Computed values

compound & symmetry & case & method & remark & formation energy [eV] \\
\hline
MgHf$_{2}$Zr & Pmm2 & neutral vacancy on the Hf sublattice (site 3 of 4), vs. pure elements, 24 atoms/cell & GGA-PBEsol & - & 2.52 \\
Ag3IBr2 & P-3m1 & neutral I vacancy, 24-atom cell, from the pure elements & GGA-PBE & - & 2.20 \\
MgCdZn$_{4}$O$_{6}$ & P3m1 & neutral vacancy on the O sublattice (site 1 of 6), vs. pure elements, 36 atoms/cell & PBE+D3(BJ) & doubtful: it includes the strain energy of another functional's geometry & 1.13 \\
Mg$_{3}$Zn$_{2}$O$_{5}$ & R$\bar{3}$m & neutral Li interstitial defect, vs. pure elements, 40 atoms/cell & MACE-MPA-0 (machine-learned potential) & - & 1.93 \\
Ge2SiC & Pmn21 & neutral C vacancy, 32-atom cell, from the pure elements & r²SCAN & doubtful: it includes the strain energy of another functional's geometry & 2.15 \\
ThCr2Si2-type BaZn$_{2}$As$_{2}$ & - & neutral vacancy on the Zn sublattice, vs. pure elements, 25 atoms/cell & GGA-PBEsol & - & 1.34 \\
InAlSb$_{2}$ & P3m1 & neutral vacancy on the Al sublattice, vs. pure elements, 36 atoms/cell & PET-OMat-S (machine-learned potential) & - & 2.13 \\
HfZr$_{4}$N$_{5}$ & C2/m & neutral vacancy on the Zr sublattice (site 1 of 2), vs. pure elements, 30 atoms/cell & r²SCAN & doubtful: it includes the strain energy of another functional's geometry & 2.27 \\
W$_{2}$MoSi$_{6}$ & C222 & neutral vacancy on the Si sublattice (next to 1 Mo, 5 Si and 4 W), vs. pure elements, 36 atoms/cell & SevenNet-l3i5+D3(BJ) (machine-learned potential) & - & 1.22 \\
Ta2O5 & Pbam & neutral O vacancy (site 3 of 3), 28-atom cell, O-rich & r²SCAN & - & 6.53 \\
TiW$_{2}$HfSi$_{4}$ & Pmm2 & neutral Ti antisite on the Hf site, vs. pure elements, 32 atoms/cell & revPBE & doubtful: it includes the strain energy of another functional's geometry & -0.57 \\
TiP$_{2}$S$_{6}$ & Fdd2 & neutral vacancy on the Ti sublattice, vs. pure elements, 36 atoms/cell & GGA-PBE & doubtful: it includes the strain energy of another functional's geometry & 6.59 \\
Ga$_{4}$NP$_{3}$ & P$\bar{4}$m2 & neutral P antisite on the N site, vs. pure elements, 32 atoms/cell & PET-OMat-S (machine-learned potential) & - & -0.80 \\
Cs2NaAlCl6 & Fm-3m & neutral Cs vacancy, 30-atom cell, from the pure elements & MACE-MPA-0+D3(BJ) (machine-learned potential) & - & 4.98 \\
stishovite (SiO2) & P42/mnm & neutral Si vacancy, 48-atom cell, O-rich & rev-vdW-DF2 & doubtful: it includes the strain energy of another functional's geometry & 5.68 \\
Pb3ZrTi2O9 & Pm & neutral Pb vacancy (6-fold site), 30-atom cell, from the pure elements & GGA-PBEsol & - & 3.76 \\
AlBAs$_{2}$ & P$\bar{4}$m2 & neutral vacancy on the B sublattice, vs. pure elements, 32 atoms/cell & GGA-PBE & - & 1.07 \\
orthorhombic LaScO$_{3}$ & - & neutral vacancy on the O sublattice (5-fold site), vs. pure elements, 40 atoms/cell & SevenNet-0 (machine-learned potential) & - & 6.94 \\
GaAl$_{6}$As$_{7}$ & Cm & neutral vacancy on the As sublattice (site 6 of 7), vs. pure elements, 42 atoms/cell & PBE+D3 & doubtful: it includes the strain energy of another functional's geometry & 4.13 \\
TiGeO$_{4}$ & Cmmm & neutral vacancy on the Ti sublattice, vs. pure elements, 24 atoms/cell & SevenNet-0+D3(BJ) (machine-learned potential) & - & 14.73 \\
Ga$_{4}$AsP$_{3}$ & P$\bar{4}$3m & neutral vacancy on the Ga sublattice, vs. pure elements, 32 atoms/cell & LDA & doubtful: it includes the strain energy of another functional's geometry & 4.40 \\
W2NiAl5 & P4/mmm & neutral W vacancy (next to 12 Al), 32-atom cell, from the pure elements & PET-OMat-S (machine-learned potential) & - & 0.26 \\
W$_{2}$Mo$_{2}$Se$_{7}$Te & P3m1 & neutral vacancy on the W sublattice (site 2 of 2), vs. pure elements, 36 atoms/cell & LDA & doubtful: it includes the strain energy of another functional's geometry & 5.02 \\
β-NaS & - & neutral vacancy on the Na sublattice (site 2 of 2), S-rich limit, 32-atom supercell & PET-OMAD-S (machine-learned potential) & - & 0.38 \\